Simulation summary

[GGA-PBE] Hf4CdSnC2 (P-6m2): density of states within about 0.2 eV of the Fermi level = 0.338 states/eV per atom
[LDA] orthorhombic AlB3N3P (No. 25): calculated band gap = 1.26 eV